Calculated properties

Within r2SCAN, a Ga atom (bonded to 4 O; 3.49 Å from the defect) at an O vacancy (charge 0; the missing O was bonded to 2 In, 1 Ga and 1 Zn; nearest metals Zn at 1.8 Å, In at 1.9 Å, In at 2.7 Å, Ga at 3.3 Å and Ga at 3.5 Å) in melt-quenched amorphous InGaZnO4 (quench rate 270 K/ps) (remark: such values missed their lab check; a learned potential made the glass; includes a lasting rearrangement of the glass) is found to have a ⁷¹Ga C_Q of 21.7 MHz and an asymmetry parameter of the nuclear quadrupole interaction of 0.16.